Simulation summary

compound  space group  case  method  remark  result
β-Si3N4  P63/m  Al on Si's site next to B on Si's site, charge -1, spin 1/2, about Cs symmetry, nucleus: N with 3 Si at 1.73 to 1.75 Å, 2.84 Å from the atom with the most spin, mean of 2 alike  DD-PBE0 on HSE06 geometries  -  isotropic ¹⁴N hyperfine coupling a 4.46 MHz; axial ¹⁴N hyperfine coupling b (A∥ = a + 2b) 3.68 MHz; quadrupole coupling eQVzz/h of ¹⁴N -1.73 MHz; net spin on the atom (in its Voronoi cell) 0.062 electrons
h-BN  P6₃/mmc, No. 194  vacancy–oxygen defect pair (V_{B}–O_{N}), at the measured lattice, charge 0, spin 1, about C2v symmetry, nucleus: N with 3 B at 1.44 to 1.46 Å, 2.37 Å from the atom with the most spin, mean of 2 alike  r2SCAN on HSE06 geometries  in a test radical the isotropic part was over 25% off the all-electron value  isotropic ¹⁴N hyperfine coupling a 7.78 MHz; axial ¹⁴N hyperfine coupling b (A∥ = a + 2b) 1.54 MHz
2H-AlN  -  substitutional vanadium on the aluminum site, charge -1, spin 3/2, about C1 symmetry, nucleus: N with 3 Al at 1.83 to 1.85 Å and 1 V at 2.07 Å, 2.07 Å from the atom with the most spin  DD-PBE0 on HSE06 geometries  -  isotropic ¹⁴N hyperfine coupling a -1.85 MHz; axial ¹⁴N hyperfine coupling b (A∥ = a + 2b) -0.54 MHz; quadrupole coupling eQVzz/h of ¹⁴N 0.29 MHz; net spin on the atom (in its Voronoi cell) 0.062 electrons
wurtzite GaN  P63mc  Al on Ga's site next to Zn on Ga's site, charge 0, spin 1/2, about C1 symmetry, nucleus: N with 3 Ga at 1.91 to 1.95 Å and 1 Zn at 1.98 Å, 3.34 Å from the atom with the most spin  r2SCAN on HSE06 geometries  in a test radical the isotropic part was over 25% off the all-electron value  isotropic ¹⁴N hyperfine coupling a 2.94 MHz; axial ¹⁴N hyperfine coupling b (A∥ = a + 2b) 2.76 MHz